Calculated properties

At the r2SCAN level, rhombohedral CoB₉N₉ (R3m) (remark: the magnetic order is undecided) shows a net magnetic moment μ of 0.13 Bohr magnetons per atom.
At the HSE06 level, RbH3S2 (Cmc21) shows a computed bandgap energy of 4.79 eV.
According to r2SCAN, monoclinic Ti₉N (C2/m) has a computed bandgap energy of 0.00 eV.
At the r2SCAN+rVV10 level, orthorhombic Cs₂MnFeCl₆ (Amm2) shows a computed direct gap Eg^dir of 1.16 eV.
At the r2SCAN level, tetragonal Mn₂NiAuSn₂ (P4̄m2) shows a V/N of 19.2 Å³/atom.
At the HSE06 level, Cs2At5Cl (P21/m) shows a computed direct gap Eg^dir of 2.31 eV.
According to HSE06, monoclinic TaSbO₃ (C2/m) has a computed direct gap Eg^dir of 1.57 eV.
According to r2SCAN+rVV10, hexagonal Na₃CeCl₇ (P6₃mc) (ISPIN = 1) has a ρ_calc of 2.81 g/cm3 and a crystal binding energy relative to isolated atoms of 3.71 eV per atom.